When a Zn atom (bonded to 3 O; to 4 O without the defect; 2.68 Å from the defect) at interstitial H (charge -1; as a hydroxyl; nearest metals Ga at 2.4 Å, Zn at 2.7 Å, In at 2.7 Å, Ga at 2.9 Å and Ga at 3.0 Å) in amorphous-phase InGaZnO$_{4}$ is calculated with HSE06 on r²SCAN geometries (remark: such values missed their lab check; a learned potential made the glass; metals trap two of the electrons, and in HSE06 such forms are almost never as stable as charge +1; includes a lasting rearrangement of the glass), the quadrupole coupling C_Q of ⁶⁷Zn is 51.9 MHz. When a Zn atom (bonded to 4 O; 3.08 Å from the defect) at an O vacancy holding two H (charge 0; as two H on metals; the missing O was bonded to 1 Ga and 3 Zn; nearest metals Zn at 1.6 Å, Ga at 1.9 Å, Zn at 1.9 Å, Zn at 3.0 Å and Zn at 3.2 Å) in non-crystalline Ga-Zn oxide of metal composition Ga:Zn = 1:2 is calculated with LAK on r²SCAN geometries (remark: such values missed their lab check; a learned potential made the glass), the quadrupole coupling C_Q of ⁶⁷Zn is 37.8 MHz. When a Zn atom (bonded to 4 O at 1.89 to 2.03 Å) (the higher in coupling of 2 such) in amorphous indium gallium zinc oxide with an atomic ratio of In:Ga:Zn = 1:3:6 (sample 3, generated by quenching, no defect introduced) is calculated with r2SCAN meta-GGA (remark: such values missed their lab check; a learned potential made the glass), the quadrupole coupling C_Q of ⁶⁷Zn is -19.4 MHz and the field-gradient asymmetry η is 0.27. We ran r2SCAN meta-GGA on a Zn atom (bonded to 4 O at 1.87 to 2.12 Å) in amorphous indium gallium zinc oxide with an atomic ratio of In:Ga:Zn = 1:1:2 (sample 6, generated by quenching, no defect introduced) (remark: such values missed their lab check; a learned potential made the glass) and found that its quadrupole coupling C_Q of ⁶⁷Zn is 25.9 MHz and its field-gradient asymmetry η is 0.69. When a Zn atom (bonded to 4 O; 3.41 Å from the defect) at an O vacancy holding two H (charge +2; as one H on metal and a hydroxyl; the missing O was bonded to 1 In and 3 Zn; nearest metals Zn at 1.9 Å, Zn at 1.9 Å, In at 2.4 Å, Zn at 2.5 Å and Zn at 3.0 Å) in non-crystalline In-Zn oxide of metal composition In:Zn = 1:3 is calculated with r2SCAN meta-GGA (remark: such values missed their lab check; a learned potential made the glass), the quadrupole coupling C_Q of ⁶⁷Zn is -11.6 MHz and the field-gradient asymmetry η is 0.08. When a Zn atom (bonded to 4 O; 2.52 Å from the defect) at interstitial H (charge +1; as a hydroxyl; nearest metals Zn at 2.5 Å, Zn at 2.5 Å, Zn at 2.5 Å, Zn at 2.6 Å and Zn at 2.7 Å) in non-crystalline In-Zn oxide of metal composition In:Zn = 1:5 is calculated with r2SCAN meta-GGA (remark: such values missed their lab check; a learned potential made the glass), the quadrupole coupling C_Q of ⁶⁷Zn is 10.7 MHz and the field-gradient asymmetry η is 0.47. We ran HSE06 on r²SCAN geometries on a Zn atom (bonded to 5 O at 1.99 to 2.17 Å) in amorphous indium gallium zinc oxide with an atomic ratio of In:Ga:Zn = 4:2:3 (sample 2, generated by quenching, no defect introduced) (remark: such values missed their lab check; a learned potential made the glass) and found that its quadrupole coupling C_Q of ⁶⁷Zn is 16.9 MHz. We ran HSE06 on r²SCAN geometries on a Zn atom (bonded to 5 O at 1.94 to 2.39 Å) in amorphous In-Ga-Zn oxide (In:Ga:Zn = 3:1:2) (defect-free, quenched sample 1) (remark: such values missed their lab check; a learned potential made the glass) and found that its quadrupole coupling C_Q of ⁶⁷Zn is -14.8 MHz.